| crystal | system | method | remark | result |
|---|---|---|---|---|
| amorphous SiO2 with 4.1 OH per nm² | reaction O-[C3H9Si]* + GaCl3 → O-GaCl2* + [C3H9Si]Cl at a full inhibitor layer of (dimethylamino)trimethylsilane (bound by SiMe3(NMe2) + H* → SiC3H9* + C2H7N; 2.8 per nm²), 1.45 nm² cell | r²SCAN+rVV10 | one patch of a glass that a learned potential made; the slab has a lower form | transition-state Bader charge of the reacting O atom -1.53 e; transition-state Bader charge of the reacting Si atom 2.84 e; transition-state Bader charge of the reacting Ga atom 1.73 e; transition-state Bader charge of the reacting Cl atom -0.61 e |
| hydroxylated m-HfO$_2$($\bar{1}$11) (2.3 terminal OH/nm², 2.3 bridging OH/nm²) | MoCl5 adsorbed on a full inhibitor layer of (dimethylamino)trimethylsilane (bound by SiMe3(NMe2) + H* → SiC3H9* + C2H7N; 3.1 per nm²), less one molecule per cell,, lateral cell area: 1.31 nm² | r²SCAN+rVV10 | the reference layer relaxed to a lower form | shortest distance from the molecule's Cl to the surface's Hf 2.56 angstrom; shortest distance from the molecule's Mo to the surface's O 2.02 angstrom; Δz of the precursor's Mo from the undisturbed layer's top heavy atom, positive above it -1.7 angstrom; net charge of the adsorbed molecule by Bader charge analysis -0.35 e |
| a-TiO$_2$ (OH coverage 4.1 nm⁻²) after O-H(surf) + Ru(PhEt)(Et-chd)(g) → O-Ru(PhEt)(Et-chd·H)(surf) | reaction Ru(PhEt)(Et-chd·H)* + H2 → Ru(Et-chd·H)(H2)* + PhEt (with the co-reactant's H-H bond parted), supercell area 1.46 nm², p$_{gas}$ = 10 Pa | transition-state theory on r²SCAN+rVV10 | not checked against measurements; a lower path may exist; an approximate top, which may be no true saddle; one patch of a glass that a learned potential made; the precursor's own reaction is doubtful | k$_B$ T² d ln k/dT for the reaction from the adsorbed state at 250 °C 1.28 eV; log10 of the forward rate constant from the adsorbed state (s⁻¹) at 250 °C -0.5; decadic logarithm of the reaction probability per incident molecule at 250 °C -13.2 |
| amorphous Al$_2$O$_3$ with 7.2 × 10¹⁴ F atoms/cm² | bis(ethylbenzene)molybdenum adsorbed, lateral cell area: 2.22 nm² | transition-state theory on rev-vdW-DF2//r²SCAN+rVV10 | not checked against measurements; a structure isn't fully relaxed; one patch of a glass that a learned potential made; the slab has a lower form | Arrhenius activation energy E$_a$,des for desorption of the intact molecule, T = 250 °C 1.03 eV; log10 of the rate constant for non-dissociative desorption in s⁻¹ at 150 °C 6.0; log10 of the rate constant for non-dissociative desorption in s⁻¹ at 250 °C 8.4; log10 of the rate constant for non-dissociative desorption in s⁻¹ at 350 °C 9.9; log10 of the rate constant for non-dissociative desorption in s⁻¹ at 450 °C 11.1 |
| Mo(110) with a (2×1) overlayer of 0.5 ML O in threefold hollow sites | reaction [C4H9S]* + MoCl5 → Cl* + [C4H9S]MoCl4 at a full inhibitor layer of butanethiol (bound by BuSH → C4H9S* + ½ H2; 5.0 per nm²), supercell area 1.82 nm², p$_{gas}$ = 10 Pa | transition-state theory on r²SCAN+rVV10 | not checked against measurements; an unconfirmed saddle; each molecule is taken to wait as the bound ion; with estimated vibrations | log10(k$_{rev}$/s⁻¹) at 400 °C 1.8; decadic logarithm of the reaction probability per incident molecule at 400 °C -3.4 |
| clean (110) facet of W | reaction C8H18O3P* → C8H18O2P* + O* at a full inhibitor layer of octylphosphonic acid (bound by OctPO3H2 → PC8H18O3* + ½ H2; 5.4 per nm²), lateral cell area: 1.48 nm² | transition-state theory on optB88-vdW//r²SCAN+rVV10 | r2SCAN+rVV10 missed its lab check on layers' densities and losses; an unconfirmed saddle; faster ways of decomposing weren't searched; the product can fall back, so it assumes a further step that takes 1 s; the products may lie far above their lowest places; the saddle covers only part of the step; with estimated vibrations | log10 of the site-normalized net reaction rate in s⁻¹ at 150 °C, with competing channels neglected 1.2; log10 of the site-normalized net reaction rate in s⁻¹ at 250 °C, with competing channels neglected 1.7; log10 of the site-normalized net reaction rate in s⁻¹ at 350 °C, with competing channels neglected 1.4; log10 of the site-normalized net reaction rate in s⁻¹ at 450 °C, with competing channels neglected 1.2 |
| hydroxylated hexagonal La2O3(0001), with 10.0 OH per nm² | reaction [C6H5N]H* + Hf(NMe2)4 → [C6H5N]Hf(NMe2)3* + HNMe2 (Hf(NMe2)4 = tetrakis(dimethylamido)hafnium) at a full inhibitor layer of aniline (bound by aniline + OH* → C6H6N* + H2O; 3.3 per nm²), 1.20 nm² cell, gas at 10 Pa | transition-state theory on optB88-vdW//r²SCAN+rVV10 | not checked against measurements; a higher saddle may lie on the way; an unconfirmed saddle; other bonds change too; the slab has a lower form; the surface has many forms, and lower ones may exist; the true top may be higher; with estimated vibrations | k$_B$ T² d ln k/dT for the reaction from the adsorbed state at 250 °C 1.59 eV; log10 of the forward rate constant from the adsorbed state (s⁻¹) at 250 °C -4.8; decadic logarithm of the reaction probability per incident molecule at 250 °C -18.0 |
| clean (110) facet of Cu | HfCl4 adsorbed on a full inhibitor layer of aniline (bound by aniline → C6H6N* + ½ H2; 3.7 per nm²), less one molecule per cell,, lateral cell area: 1.08 nm² | transition-state theory on optB88-vdW//r²SCAN+rVV10 | not checked against measurements; with estimated vibrations | Arrhenius activation energy E$_a$,des for desorption of the intact molecule, T = 250 °C 2.11 eV; log10 of the rate constant for non-dissociative desorption in s⁻¹ at 150 °C -7.8; log10 of the rate constant for non-dissociative desorption in s⁻¹ at 250 °C -3.0; log10 of the rate constant for non-dissociative desorption in s⁻¹ at 350 °C 0.2 |
| bare cubic TaN(100), distorted | trichloro(cyclopentadienyl)hafnium adsorbed, 1.54 nm² cell, gas at 10 Pa | transition-state theory on optB88-vdW//r²SCAN+rVV10 | not checked against measurements; a structure isn't fully relaxed; its electronic state is in doubt; the ideal slab's distortion is peculiar to this cell | log10 of the equilibrium fractional coverage by the intact molecule at 250 °C, ignoring reactions 0.0 |
| Si$_{0.5}$Ge$_{0.5}$(100)-2×1 surface with one hydrogen atom bonded to each end of every dimer | reaction Si-H* + MoF6 → Si-F* + MoHF5, supercell area 1.22 nm², p$_{gas}$ = 10 Pa | transition-state theory on r²SCAN+rVV10 | this method missed its lab check on sticking probabilities; one random arrangement of the alloy; the path was followed in a higher electronic state | log10(k$_{rev}$/s⁻¹) at 250 °C 7.6; decadic logarithm of the reaction probability per incident molecule at 250 °C -7.4 |
| clean (0001) facet of Ru | reaction [C5H7O2]* + Ru(cymene)(chd) → [C5H7O2]Ru(cymene)* + chd (Ru(cymene)(chd) = (1,3-cyclohexadiene)(p-cymene)ruthenium) at a full inhibitor layer of acetylacetone (enol) (bound by Hacac → C5H7O2* + ½ H2; 2.5 per nm²), supercell area 1.57 nm², p$_{gas}$ = 10 Pa | transition-state theory on r²SCAN+rVV10 | not checked against measurements; from a constrained structure, not a true saddle; other bonds change too; the products lie above the transition state; with estimated vibrations | log10 of the site-normalized net reaction rate in s⁻¹ at 150 °C, with competing channels neglected -23.4; log10 of the site-normalized net reaction rate in s⁻¹ at 250 °C, with competing channels neglected -18.6; log10 of the site-normalized net reaction rate in s⁻¹ at 350 °C, with competing channels neglected -15.4 |
| Si(100)-(2×1), with one NH2 and one H on each dimer, and every NH2 on the same side of the row versus methylated amorphous SiO2 (a model of SiOCH), with 2.8 Si-CH3 and 1.4 OH per nm² | initial uptake of tricarbonyl(2,3-dimethylbutadiene)ruthenium with no inhibitor, precursor at 10 Pa | transition-state theory on optB88-vdW//r²SCAN+rVV10 (no better than guessing on published processes) | r2SCAN+rVV10 missed its lab check on sticking probabilities; first steps on ideal surfaces, not a film's selectivity; one patch of a glass that a learned potential made; the limits are for a further step that takes 1 s or no time; the slab may have a lower form; this approach missed its lab check on selectivity; uptake on SiOCH may be too low | lower bound on the base-10 logarithm of the ratio of uptake rates on nitrided Si and on SiOCH at 250 °C -3.4; lower bound on the base-10 logarithm of the ratio of uptake rates on nitrided Si and on SiOCH at 350 °C -2.5; upper bound of log10(r$_N$-Si/r_SiOCH) at 250 °C -1.5; upper bound of log10(r$_N$-Si/r_SiOCH) at 350 °C 0.0 |